{"compound": "B2 VRu", "space_group": "Pm-3m", "system": "-3% biaxial strain in the (111) plane", "method": "HSE06", "density of states within about 0.2 eV of the Fermi energy [states/eV per atom]": 1.121, "mean Fermi velocity ⟨vF⟩ [10⁵ m/s]": 4.232, "strain energy [meV per atom]": 27.60, "average in-plane stress (σxx + σyy)/2 (tensile > 0) [GPa]": -12.81}
{"compound": "yttrium titanium nitride YTi2N3", "space_group": "I4/mmm", "method": "PBEsol", "density of states within about 0.2 eV of the Fermi energy [states/eV per atom]": 0.400, "modulus of rigidity (Hill average) [GPa]": 155.4, "VRH-averaged elastic modulus E [GPa]": 378.8, "elastic stiffness constant C11 [GPa]": 418.6, "elastic stiffness constant C12 [GPa]": 152.6, "elastic stiffness constant C13 [GPa]": 104.9}
{"compound": "intermetallic Mn2Mo", "space_group": "I4/mmm", "method": "WC", "remark": "doubtful", "density of states within about 0.2 eV of the Fermi energy [states/eV per atom]": 1.202, "mean Fermi velocity ⟨vF⟩ [10⁵ m/s]": 2.485, "degree of spin polarisation around EF [%]": -22.44, "maximum atom-resolved spin moment [μ_B]": 2.453}
{"compound": "intermetallic Ca3Mg3Zn2", "space_group": "P-62m", "method": "r²SCAN+D3(BJ)", "density of states within about 0.2 eV of the Fermi energy [states/eV per atom]": 0.658}
{"compound": "intermetallic LaSc2Ga3", "space_group": "P4/mmm", "method": "rev-vdW-DF2", "density of states within about 0.2 eV of the Fermi energy [states/eV per atom]": 0.513}
{"compound": "intermetallic Ta2AuMg", "space_group": "P4/mmm", "method": "WC", "density of states within about 0.2 eV of the Fermi energy [states/eV per atom]": 0.792, "mean Fermi velocity ⟨vF⟩ [10⁵ m/s]": 4.296}
{"compound": "gamma-FeSi2", "system": "(111) plane strained biaxially by -1%", "method": "r²SCAN+rVV10", "density of states within about 0.2 eV of the Fermi energy [states/eV per atom]": 0.827, "mean Fermi velocity ⟨vF⟩ [10⁵ m/s]": 4.256, "strain energy [meV per atom]": 1.559, "average in-plane stress (σxx + σyy)/2 (tensile > 0) [GPa]": -1.917}
{"compound": "intermetallic FeNi4", "space_group": "Immm", "system": "(100) plane strained biaxially by -1.5%", "method": "PBEsol", "density of states within about 0.2 eV of the Fermi energy [states/eV per atom]": 1.170, "degree of spin polarisation around EF [%]": -71.54, "maximum atom-resolved spin moment [μ_B]": 2.632, "strain energy [meV per atom]": 6.730, "average in-plane stress (σxx + σyy)/2 (tensile > 0) [GPa]": -6.977}
{"compound": "cobalt zinc germanide Co2Zn2Ge", "space_group": "P-3m1", "method": "LDA+SOC", "remark": "doubtful: the average over energy may be far from the value at the Fermi level itself, and can even change the other way", "density of states within about 0.2 eV of the Fermi energy [states/eV per atom]": 0.620}
{"compound": "SbTe5", "space_group": "P2/m", "system": "(001) plane strained biaxially by +1%", "method": "HSEsol", "remark": "doubtful: the k-mesh, or the interpolation on it, may be too coarse", "density of states within about 0.2 eV of the Fermi energy [states/eV per atom]": 0.339}
{"compound": "intermetallic CaLiScIn", "space_group": "F-43m", "method": "HSE12s+SOC", "density of states within about 0.2 eV of the Fermi energy [states/eV per atom]": 0.552, "mean Fermi velocity ⟨vF⟩ [10⁵ m/s]": 4.085}
{"compound": "InBi", "space_group": "P4/nmm", "system": "+2.4% biaxial strain in the (001) plane", "method": "PBEsol", "remark": "doubtful", "density of states within about 0.2 eV of the Fermi energy [states/eV per atom]": 0.374, "strain energy [meV per atom]": 5.923}